DFT results

compound; symmetry; case; method; remark; result
SiH3N(C(CH3)(NCH(CH3)2))(CH(CH3)2) adsorbed on the (110) surface of CoSi2 terminated by both Co and Si; -; -; rev-vdW-DF2; some starts fell apart, so it may be short-lived; "longest C–C bond in the adsorbed species 1.53 angstrom; longest C–N bond in the adsorbed species 1.49 angstrom; length of the C–H bond in the adsorbed state 1.16 angstrom; length of the N–Si bond in the adsorbed state 1.76 angstrom; longest Si–H bond in the adsorbed species 1.50 angstrom"
amorphous HfO2 surface with an OH density of 6.7 nm⁻²; -; reaction OH* + EtSH → SEt* + H2O (EtSH = ethanethiol), 1.19 nm² cell, gas at 10 Pa; transition-state theory on r²SCAN+rVV10; "this method missed its lab check on sticking probabilities; an approximate top, which may be no true saddle; one patch of a glass that a learned potential made"; "Arrhenius activation energy at 250 °C, relative to the adsorbed state 0.29 eV; log10 of the pre-exponential factor for the reaction from the adsorbed state in s⁻¹ at 250 °C 12.2; log10 of the surface reaction rate constant relative to the adsorbed state, k in s⁻¹, T = 250 °C 9.4; log10(k_−1/s⁻¹) for the reverse step at 250 °C 11.2; log10 of the reaction probability at 250 °C -2.5"
P63mc phase of GaN incorporating 1.2×10²¹ Si atoms per cm³ in place of 2.78% of its Ga atoms; -; periodic array of neutral dopants, at the undoped r2SCAN lattice, no spin-orbit coupling; TASK on r²SCAN geometries; not checked against measurements; "shift of the valence band maximum on doping, referenced to the host atomic cores -0.051 eV; valence-band-edge spectral weight after doping 93 %; Si-projected weight of the valence-band edge 0.2 %; CBM energy of the doped crystal relative to the pristine CBM, after alignment at the host cores -0.087 eV; Bloch character retained by the conduction band edge 99 %; silicon character of the conduction band edge 0.8 %"
bare Mo(110) surface; -; "reaction SiH3(NiPr2) → C6H16NSi* + H* (by C-H scission; SiH3(NiPr2) = (diisopropylamino)silane), 1.12 nm² cell"; rev-vdW-DF2//r²SCAN+rVV10; r2SCAN+rVV10 missed its lab check on barriers; "activation barrier from the adsorbed state 0.69 eV; ETS − E(separated reactants) -2.22 eV"
unmodified anatase TiO2(101); -; etch step CH3F(g) → CH3 (on 1 O) + F (on 1 Ti) (CH3F breaking its C-F bond), 1.16 nm² cell; transition-state theory on rev-vdW-DF2//r²SCAN+rVV10; not checked against measurements; "common logarithm of the reaction frequency per free site in s⁻¹ at 25 °C, gas supplied at 1 Torr -16.0; common logarithm of the reaction frequency per free site in s⁻¹ at 250 °C, gas supplied at 1 Torr -8.5; common logarithm of the reaction frequency per free site in s⁻¹ at 600 °C, gas supplied at 1 Torr -4.2; base-10 logarithm of the forward rate constant in s⁻¹ at 25 °C, with the adsorbed state as the initial state -13.2; base-10 logarithm of the forward rate constant in s⁻¹ at 250 °C, with the adsorbed state as the initial state -2.5; base-10 logarithm of the forward rate constant in s⁻¹ at 600 °C, with the adsorbed state as the initial state 3.3"
ruthenium monoaluminide; Pm-3m; V_Al–N complex, N next to 1 Al and 4 Ru, one Ru atom moved from its own site to a site of Al, including the vacancy's formation, N taken from N2 gas, removed Al referred to the pure element; PBEsol on rescaled r²SCAN geometries; not checked against measurements; "solution energy E_sol excluding zero-point energy 3.58 eV; energy of dissolution (r2SCAN ZPVE included) 3.62 eV"
reaction Ti(CH3NCH2)(N(CH3)2)3* → Ti(N(CH3)2)3* + CH3NCH2* on Si-terminated C54-TiSi2(111); -; -; RPBE//rev-vdW-DF2; the surface itself rearranges; forward activation barrier from the adsorbed reactant 1.17 eV
the gas-phase dissociative ionization e⁻ + SnMeI2 → SnI2 + CH3⁺ + 2 e⁻; -; -; B2GP-PLYP-D3(BJ)//ωB97X-D3(BJ); not checked against measurements; thermochemical onset at 0 K 10.77 eV